Calculated properties

MgY2ScAs (No. 123)
functional: r2SCAN
remark: without LO-TO splitting
highest optical phonon frequency at Γ: 375 1/cm

Mo2GaC MAX phase, ε_[1-100] = -1%, uniaxial
functional: AM05
mean atomic volume: 13 A^3/atom

SrCo2In2 (No. 139), at the lattice parameters of SrIr2In2
functional: AM05
magnetic moment: 0.4 μB/atom

half-Heusler ZrPdGe
functional: PBE0
calculated minimum direct energy gap: 2.352 eV

CaMn2O8 (No. 164)
functional: optB86b-vdW+U
effective mass of electrons: 1.83 m_e

GaPSSe3 (No. 1)
functional: PET-OMAD-S (machine-learned potential)
formation energy: -0.3 eV per atom

CoAuSn2 (No. 164)
functional: PBEsol
elastic stiffness constant C13: 81.42 GPa
elastic stiffness constant C33: 228.8 GPa
elastic stiffness constant C44: 60.97 GPa
directionally averaged bare plasma frequency: 5.785 eV
basal-plane Drude plasma energy ħω_p: 6.583 eV
Drude plasma energy ħω_p along the c axis: 3.704 eV

Ta3MoRu4Au4 (No. 44)
functional: r2SCAN
calculated density: 15.65 g/cm³
average nearest-neighbor distance: 2.673 Å
lattice parameter along the a axis: 4.673 Å
b lattice parameter: 9.352 Å
unit-cell edge length c: 8.888 Å
Ta–neighbour distance averaged over the 14 closest atoms: 2.941 Å

Ca4CoCuAg2N2 (No. 139)
functional: SevenNet-l3i5 (machine-learned potential)
elastic stiffness constant C44: 32.97 GPa
ν_H: 0.262
longitudinal sound speed in the polycrystalline material: 4.850 km/s
transverse sound velocity v_t of the polycrystalline aggregate: 2.753 km/s
θ_D from elastic constants: 340.6 K

magnesium aluminate spinel, ε_[110] = +0.8%, uniaxial
functional: PBEsol
E_strain: 0.444 meV per atom
uniaxial tensile stress (negative in compression): 2.056 GPa

ScYIr4 (No. 216)
functional: LDA
density of states within about 0.2 eV of the Fermi energy: 0.702 states/eV per atom

Ta5Mo (No. 65)
functional: HSE06
formation energy: -0.1 eV per atom

TiNbNi2Zn2 (No. 164)
functional: HSE06
frequency of the lowest Γ-point optical mode (negative values denote imaginary frequencies): 99.30 1/cm

TiNb5Sb2 (P-4m2)
functional: PBEsol
density of states within about 0.2 eV of the Fermi energy: 0.986 states/eV per atom
Hill shear modulus: 69.20 GPa
polycrystalline Young's modulus (Hill): 183.7 GPa
elastic stiffness constant C11: 298.6 GPa
elastic stiffness constant C12: 115.0 GPa
elastic stiffness constant C13: 117.8 GPa

MgHg3S2Te2 (Amm2), on the lattice of CdHg3S2Te2
functional: LAK
remark: doubtful: the gap is so narrow that the bands may be crossed or inverted
calculated minimum direct energy gap: 0.126 eV

ordered W0.5Mo0.5C (No. 174)
functional: HSE03
calculated energy band gap: 0.0 eV
experimental value: W0.5Mo0.5C (hexagonal, P-6m2): band gap = 0 eV (a metal, no gap)